According to MACE-MPA-0 (machine-learned potential), BaAu2Sn2 [I4/mmm] (under +3% shear between [110] and [001]) has an E(ε) − E(0) of 1.733 meV per atom and a shear stress τ of 0.675 GPa.

According to MACE-MPA-0 (machine-learned potential), MgCdZnO3 [P-3m1] (under uniaxial strain of -1% in the [0001] direction) has an E(ε) − E(0) of 0.718 meV per atom and a σ_uniaxial (tensile > 0) of -2.061 GPa.

At the DFT-HSE06 level, Cu3AsSe4 [I-42m] (+1.5% shear strain between [110] and [001]) shows an E(ε) − E(0) of 0.590 meV per atom and a shear stress τ of 0.586 GPa.

At the PET-OMAD-S (machine-learned potential) level, Cs2HfCl4Br2 [C2/m] ((100) biaxial strain, ε = +1%) shows an E(ε) − E(0) of 0.415 meV per atom and a mean in-plane stress (negative in compression) of 0.195 GPa.

According to DFT-PBEsol, Ti2Sn2Te3SSe4 [P1] (under +3.6% shear between [010] and [001]) has an E(ε) − E(0) of 1.151 meV per atom and a shear stress τ of 0.338 GPa.

According to MACE-MPA-0 (machine-learned potential), ε1-Cu3Ge [Pmmn] (-0.5% uniaxial strain along [001]) has an E(ε) − E(0) of 0.108 meV per atom and a σ_uniaxial (tensile > 0) of -0.552 GPa.

According to rVV10, Sb2SnSe5 [P1] (-0.8% biaxial strain in the (001) plane) has an E(ε) − E(0) of 0.270 meV per atom and a mean in-plane stress (negative in compression) of -0.165 GPa.

At the optB88-vdW level, Sc2InGaN4 [P3m1] (under uniaxial strain of +1.6% in the [0001] direction) shows an E(ε) − E(0) of 1.126 meV per atom and a σ_uniaxial (tensile > 0) of 1.785 GPa.

According to DFT (LDA), Cs3K2AgSb2 [R-3m] ((0001) biaxial strain, ε = -4.5%) has an E(ε) − E(0) of 25.51 meV per atom and a mean in-plane stress (negative in compression) of -2.595 GPa.

According to TM, tantalum pentoxide (Ta2O5) [Pmmn] ((001)-plane biaxial strain: -3%, cell clamped out of plane) has an E(ε) − E(0) of 43.20 meV per atom and a mean in-plane stress (negative in compression) of -16.55 GPa.

According to DFT-r2SCAN, CsRb5Au2Br4 [C2/m] ((001)-plane biaxial strain: -1.5%, cell clamped out of plane) has an E(ε) − E(0) of 1.724 meV per atom and a mean in-plane stress (negative in compression) of -0.443 GPa.

According to PET-OMat-S (machine-learned potential), BaCu2HfS4 [I222] (under uniaxial strain of +2.4% in the [100] direction) has an E(ε) − E(0) of 2.569 meV per atom and a σ_uniaxial (tensile > 0) of 1.388 GPa.